Crystal  Symmetry  Case  Functional  Result
BaSrIrO4  I4mm  +3% shear strain between [100] and [001]  DFT (PBEsol)  avg. NN distance r_NN 2.155 Å; distance from barium to the closest atom in its first coordination shell 2.522 Å; maximum first-shell Ba–neighbour separation r_max 2.878 Å
ordered Cd0.25Hg0.75I2  P-42m  -  PBE+D3(BJ)  mean atomic volume 40 Å³ per atom